Q: What does r2SCAN ΔSCF on r2SCAN+rVV10 geometries give for a C atom (in CH3; bonded to 3 H, and to 3 Ta of the surface) of reacted SiMe3Cl (split into C2H6Si (on Ta), CH3 (on Ta) and Cl (on Ta)) on bare θ-TaN(0001), ending in Ta (surface coverage 1.12 nm⁻²) (remark: its lab check passed, but had no case like this; the surface is metastable, as it has a lower form; other products may be lower)?
A: The binding energy of the C 1s photoemission line (zero at the Fermi level, calibrated using one measured line) is 284.35 eV.

Q: What does r2SCAN+rVV10//rev-vdW-DF2 give for atomic O on PF3-precovered Ru(0001) (2.9 PF3/nm²) (surface cell area 1.02 nm²) (remark: the same calculation in rev-vdW-DF2 missed its lab check on clean surfaces)?
A: The energy of formation from H2O(g) and H2(g) is -0.64 eV and the coverage-induced change in adsorption energy from the clean surface (positive if weaker) is 0.08 eV.

Q: What does DFT-r2SCAN give for N4Si3 [P31c, trigonal] (α-Si3N4 prototype, [10-10] tension, other five stress components relaxed)?
A: The lateral strain in the [1-210] direction at 15% elongation is -3.1 %, the lateral strain in the [1-210] direction at 17.5% elongation is -3.3 % and the lateral strain in the [1-210] direction at 18.8% elongation is -3.2 %.

Q: What does r2SCAN ΔSCF on r2SCAN+rVV10 geometries give for an F atom (bonded to Si of the surface; one of 2 alike) of reacted SF4 (split into F2S (on Si) and 2 × F (on Si)) on Si(100)-(2×1), with one H on each dimer atom (coverage 0.85 per nm²) (remark: not checked against measurements; other products may be lower)?
A: The core-level F 1s binding-energy shift relative to F bonded to S in gaseous SF4, a mean over 4 such atoms is -3.71 eV, the initial-state contribution to the F 1s XPS shift relative to F bonded to S in the isolated SF4 molecule, averaged over 4 such atoms is -1.98 eV and the screening contribution to the F 1s CLS with respect to F bonded to S in SF4(g), averaged over 4 such reference atoms is -1.73 eV.

Q: What does LDA on r2SCAN+rVV10 geometries give for the short-circuited NiSi2/o-HfO2/NiSi2 heterostructure (polar Pca2_1 phase, Si-terminated electrodes, all layers (001)-oriented) (single-domain film of 8 cation layers, abrupt interfaces, fluorite NiSi2 coherently strained to the film, cubic fluorite as the polarization reference) (remark: not checked against measurements; the electrode is strained by up to 6.7%; an electrode reconstructed)?
A: The out-of-plane electric field Ez inside the film (negative if antiparallel to P) is -0.4 MV/cm.

Q: What does ωB97M-V/SMD//B3LYP-D4 with 12 explicit outer waters and a learned potential's vibrations give for the aqueous conversion of [Cd(C6H4O2)2(H2O)2]²⁻ (octahedral, singlet, ligand bound by 4 phenolic O) to [Cd(C6H4O2)2]²⁻ (tetrahedral, singlet, ligand bound by 4 phenolic O) (balanced by liquid water; ligand, in any protonation state: catecholate) (remark: not checked against measurements; unsure by about 10 kJ/mol)?
A: The standard Gibbs energy change at 25 °C is 16.0 kJ/mol.

Q: What does r2SCAN on HSE06 geometries give for the Li–Ca complex (Li_Ga–Ca_Ga) in β-Ga2O3 [C2/m, monoclinic] (charge 0, spin 1/2, on the Ga site with 4 O at a mean 1.84 Å and the Ga site with 6 O at a mean 2.00 Å, about C1 symmetry, nucleus: Ga with 5 O at 1.87 to 2.04 Å, 3.95 Å from the atom with the most spin)?
A: The ⁶⁹Ga quadrupolar coupling constant CQ is 26.8 MHz and the integrated spin magnetization in the atom's Voronoi volume is 0.001 electrons.

Q: What does PBE0-D3(BJ)//ωB97X-D3(BJ) give for the gas-phase dissociative ionization e⁻ + SeMe(NEt2) → SeMe⁺ + NEt2 + 2 e⁻ (remark: not checked against measurements)?
A: The 0 K thermochemical limit for the reaction is 10.72 eV.

Q: What does r2SCAN+rVV10 give for the reaction Y-O-H* + InMe3 → Y-O-InMe2* + CH4 (next cycle's ligand exchange; following O-H* + YCp3 → O-Y(C5H5)2* + CpH and then O-Y(C5H5)2* + H2O → O-Y(C5H5)(OH)* + CpH and then O-Y(C5H5)(OH)* + H2O → O-Y(OH)2* + CpH; the grafted Y is bonded to three O and one OH of the surface) on α-cristobalite SiO2(101) with 4.9 single silanols per nm² (1.63 nm² cell) (remark: not checked against measurements; a surface group had already gained or lost an atom, unlike in the equation; the reference surface relaxed to a lower form; the starting fragment isn't quite the equation's)?
A: The reactant adsorption energy (negative if bound) is -1.33 eV, the energy of the separated products relative to the separated reactants is -1.13 eV, the ΔE from infinitely separated reactants to infinitely separated products for the best of the sites tested is -1.41 eV, the energy of the adsorbed products relative to the separated reactants, prior to desorption is -1.26 eV and the gaseous product desorption energy is 0.13 eV.

Task: estimate the DFT-PBEsol result for the band of the bend of SiH bonded to three Ge (2 modes per cell) at the reacting site before the step H* + H* → H2(g) (at neighbouring atoms of two dimers in one row (Si-H and Si-H)) on otherwise clean Si0.25Ge0.75(001)-2×1 (cell area 2.5 nm²) (remark: not checked against measurements; rough, from few k-points).
Answer: infrared intensity per cell, sum of the two in-plane polarizations 380 km/mol

Task: estimate the DFT-r2SCAN result for an In atom (bonded to 5 O; 3.99 Å from the defect) at an O vacancy with one H 3.3 Å away (charge -1; as H on metal; the missing O was bonded to 3 In; the metals nearest to the vacant site are In at 1.4 Å, In at 1.9 Å, In at 2.3 Å, In at 3.1 Å and In at 3.8 Å) in In2O3 (amorphous) (remark: not checked against measurements; a learned potential made the glass; metals trap two of the electrons, and in HSE06 such forms are almost never as stable as charge +1; without the cell's charged background, about 0.2 eV higher per unit of positive charge; with the core hole its sign may differ).
Answer: In 1s binding energy shift without final-state effects, relative to the In average in the defect-free film -0.05 eV and initial-state chemical shift of the In 1s XPS binding energy from the same atom's defect-free value 0.03 eV

Task: estimate the DFT-r2SCAN result for the Si–Mg complex (Si_Zn–Mg_Zn) in wurtzite OZn [P6_3mc, hexagonal] (charge +2, Cs symmetry, local vibrational mode: the 7th highest of 9 found about its light atoms, in a phonon gap) (remark: further local modes may be missing).
Answer: fractional contribution of the defect's magnesium atom to the kinetic energy of the mode 0.27, mode kinetic energy fraction on O at 1.67 Å from the defect's Si 0.12, mode kinetic energy fraction on O at 1.66 Å from the defect Si atom (higher value of 2 such neighbors) 0.08, mode kinetic energy fraction on O at 1.66 Å from the defect Si atom (lower value of 2 such neighbors) 0.07, mode kinetic energy fraction on O at 1.94 Å from the defect Mg atom (higher value of 2 such neighbors) 0.07 and mode kinetic energy fraction on O at 1.94 Å from the defect Mg atom (lower value of 2 such neighbors) 0.07

Q: What does r2SCAN+rVV10 give for a gain peak (mostly the C-O stretch of O bonded to C and two Mo; the lower in wavenumber of 2 such) in the infrared difference spectrum (after less before, reacting groups only, field normal to the surface, 20 cm-1 line width) of the step W(CO)6 → W(CO)5* + CO* on Mo(110) with no preadsorbed species (cell area 1.1 nm²) (remark: not checked against measurements; the product may have lower forms)?
A: The IR intensity increase ΔI per cell, as one line of the same peak height is 1.2 km/mol.

Q: What does DFT (LDA) give for monolayer Al2S2Se in the α-In2Se3 structure with atomic sequence S–Al–S–Al–Se from bottom to top (opposite-polarity state, independently optimized lattice, zero at the polar form with the fourfold cation beneath) (remark: not checked against measurements)?
A: The energy relative to the polar form is 57.42 meV per 5-atom cell.

Task: estimate the DFT-HSE06 result for the N–N complex (N_O–N_O) in theta-Al2O3 [C2/m, monoclinic] (global-minimum configuration found for each charge state) (remark: not checked against measurements).
Answer: hydrostatic strain-induced shift in formation energy for charge state q = 0 at ΔV/V = -1.5% 72 meV, hydrostatic strain-induced shift in formation energy for charge state q = 0 at ΔV/V = +1.5% -67 meV, E_form(ε_biax = -2%) − E_form(ε_biax = 0), (001) plane, q = 0 513 meV, E_form(ε_biax = +2%) − E_form(ε_biax = 0), (001) plane, q = 0 -441 meV, change in defect formation energy at -1% strain under uniaxial stress along [100], charge state 0 124 meV and change in defect formation energy at +1% strain under uniaxial stress along [100], charge state 0 -113 meV

Task: estimate the LAK on r2SCAN geometries result for an O atom (bonded to 2 In and 2 Ga; 2.59 Å from the defect) at an O vacancy holding two H (charge +2; as one H on metal and a hydroxyl; the missing O was bonded to 3 In and 1 Ga; nearest metals In at 2.1 Å, Ga at 2.2 Å, In at 2.2 Å, In at 2.5 Å and In at 3.4 Å) in amorphous indium-gallium oxide (3:1 In:Ga) (remark: such values missed their lab check; a learned potential made the glass).
Answer: oxygen-17 quadrupolar coupling C_Q 1.73 MHz

Q: What does DFT (LDA) give for polar orthorhombic (Pca21) Hf0.5Zr0.5O2 with Al on 3.12% of the cation sites and P on 3.12% of the cation sites (σ = 0, single SQS configuration, Hf15Zr15AlPO64) (remark: not checked against measurements)?
A: The unit-cell dimension a is 5.214 angstrom, the b-axis lattice parameter is 4.994 angstrom and the lattice constant c is 5.007 angstrom.

Task: estimate the DFT-HSE06 result for substitutional Na on the Ga site in zinc-blende AsGa [F-43m, cubic] (charge -1, spin 1/2, about C3v symmetry, nucleus: Ga with 4 As at 2.45 to 2.46 Å, 4.2 Å from the atom with the most spin, mean of 3 alike) (remark: the isotropic part lacks core polarization).
Answer: principal value of A(⁶⁹Ga) closest to zero -7.72 MHz, gallium-69 hyperfine parameter along the principal axis of second-strongest coupling -8.19 MHz and largest-magnitude principal value of the ⁶⁹Ga hyperfine tensor -9.00 MHz

Task: estimate the HISS result for O-site C near the a-SiO2/a-InGaZnO4 interface (at a depth of 2.5 Å in amorphous InGaZnO4 from interface 2) (remark: one site in one model; the glass itself may hold the carrier; includes a wider rearrangement of the stack; an unsure charge correction; its depth differs with its charge; the same calculation in HSE06 missed its lab check).
Answer: Et − Ev (+4/-2), a-InGaZnO4 3.17 eV

Task: estimate the DFT-r2SCAN result for the recoil ejection of HfBr2 from the surface of reconstructed m-HfO2(001) (initially bare) with 2.8 per nm² of O→2 Br substitutions (outward-normal kick to the whole HfBr2 group incl. shared ligands, 3 Hf-O and 2 Br-Hf bonds to the surface, Hf 2.47 Å below the highest atom, 1.06 nm² cell, 0 K) (remark: on a coarse k-mesh that may miss the band edges).
Answer: calculated initial band gap of the slab (before the kick) 3.97 eV

Task: estimate the HSE06 on r2SCAN geometries result for MgZnO2(Pmc21):Al_Zn 12.5%, 2.6×10²¹ cm⁻³ (ordered alloy supercell, periodic charge-neutral doping, pristine r2SCAN lattice constants, SOC not included) (remark: not checked against measurements).
Answer: free-electron count per dopant 1 and calculated undoped host band gap 3.845 eV

Q: What does r2SCAN on r2SCAN+rVV10 geometries give for an F atom (bonded to Ti of the surface) of reacted TaF5 (split into F4Ta (on Si and Ti) and F (on Ti)) on clean C54 TiSi2(001) surface (surface coverage 0.64 nm⁻²) (remark: the thin slab distorts; the surface is metastable, as it has a lower form; other products may be lower)?
A: The initial-state Bader charge of F (no core hole) is -0.66 e, the Bader charge of F with the core hole (hole charge included) is 0.00 e and the adsorbate Bader electron gain in the core-hole state (overstates charge transfer) is 0.40.

Q: What does HSE06 on r2SCAN+rVV10 geometries give for t-phase ZrO2 (P42/nmc) with 12.5% Y (cation-site basis) and 3.12% compensating O vacancies (O-site basis) (εxx = εyy = +2% referred to the polar phase's (111) plane, this phase's own lowest-energy orientation, one SQS realization, Zr28Y4O62) (remark: not checked against measurements; the polar phase is strongly distorted; a more distorted form of the stress-free polar phase is lower; the tetragonal cell is distorted, and is tetragonal only on average)?
A: The HOMO offset relative to the polar Pca2_1 film, with levels aligned at the anions is -0.07 eV and the ΔEC relative to the polar Pca21 film (aligned at the anions) is 0.38 eV.

Task: estimate the TASK on r2SCAN+rVV10 geometries result for HfS2 (P-3m1) with Nb on 2.08% of the Hf sites (3.1×10²⁰ cm⁻³) (bulk layered crystal, periodic array of neutral dopants, at the undoped r2SCAN+rVV10 lattice, site symmetry 2/m, no spin-orbit coupling) (remark: not checked against measurements; another form is close in energy, and other methods may prefer it).
Answer: total spin moment per impurity 1 μ_B, local magnetic moment of Nb 0.71 μ_B and magnetic moment on the ligands of Nb -0.04 μ_B